DFT results

* KBa2AsO [P4/mmm]: r²SCAN+rVV10 shifted to the HSE06 gap refractive index at long wavelengths 2.63, electronic permittivity 6.91, refractive index at 589 nm 2.88, birefringence at long wavelengths 0.261, birefringence at 589 nm 0.012, onset of direct absorption at 1 per μm 1.05 eV
* Ca2NiRh3Sb4 [P-4m2]: DFT-r2SCAN mean Bader charge (Ca) 1.45 e, mean Bader charge (Ni) -0.23 e, mean Bader charge (Rh) -0.89 e, mean Bader charge (Sb) 0.00 e
* Mg3Mn2Si4O14 [C2/c]: DFT-HSE06 calculated band gap 3.94 eV
* RbPrSe4 [P4/nbm]: r²SCAN+rVV10 hole mass (in the ab plane) 0.32 m_e, hole mass (along c) 46 m_e
* YCo2B6 [Immm]: DFT-r2SCAN mean Bader basin volume (Y) 12.8 Å³, mean Bader basin volume (Co) 9.3 Å³, mean Bader basin volume (B) 7.9 Å³
* C2H6MnO6P2 [P-1]: r²SCAN+rVV10 mean spins with what they induce (Mn) 5 μB
* Ag5ZnGa6 [C2/m]: DFT-r2SCAN electrons per atom (filled shells, Ga 4p) 2.3, band centre from the Fermi level (filled shells, Ga 4p) -3.95 eV
* Ca3BiAs [Pmmn]: r²SCAN+rVV10 shifted to the HSE06 gap refractive index at 589 nm (along a) 3.80, refractive index at 589 nm (along b) 3.93, refractive index at 589 nm (along c) 4.44
* K4MnMo3O12 [P-1]: r²SCAN+U elastic constant (C44) 19.5 GPa, elastic constant (C55) 11.6 GPa, elastic constant (C66) 13.4 GPa, elastic constant (C14) 5.5 GPa, elastic constant (C15) -3.8 GPa, elastic constant (C16) 2.5 GPa
* Hf6Zn6N [Fd-3m]: DFT-r2SCAN elastic constant (C11) 218 GPa, elastic constant (C12) 77.5 GPa, elastic constant (C44) 68.6 GPa
* Ag2HfF7 [C2/c]: DFT-r2SCAN other spins edge below the valence band top 0.16 eV, other spins edge above the conduction band bottom 3.45 eV
* Ca3In2Sn [Cmmm]: DFT-r2SCAN states at the Fermi level 0.26 per eV per atom